DFT results

Compound; Symmetry; Theory; Result
NaAl4Mo3Re4O27; Pmc21; r2SCAN meta-GGA; "shear modulus G 74 GPa; Young's modulus of elasticity 182 GPa"
Tl2Pb2ZrO5; C2/m; r²SCANh; "optical dielectric constant 6.75; min. optical phonon freq. (Γ point) -85 cm^-1; frequency of the highest optical mode at the Γ point (LO–TO splitting included) 606 cm^-1"
Cu3VO4(010) surface; Pmn2_1; r2SCAN meta-GGA; specific surface energy 0.32 J m⁻²
SeO2(10-1) surface; P2_1; r²SCAN+rVV10; ionisation energy 7.77 eV
Zr3V5Si; C2/m; r2SCAN meta-GGA; "D_calc 6.12 g/cm3; formation energy with respect to competing phases 90 meV per atom; cohesive energy 5.20 eV atom⁻¹; total DOS at the Fermi energy 1.14 per eV per atom"
Pd2Ga2O7(100) surface; C2/m; r2SCAN meta-GGA; ionisation energy 7.87 eV
GaB4N5; P3; r2SCAN meta-GGA; E_f -1.02 eV atom⁻¹
HoTaB4; P6/mmm; r2SCAN meta-GGA; r2SCAN resistivity of a square wire of width 8 nm at room temperature 22.2 μΩ·cm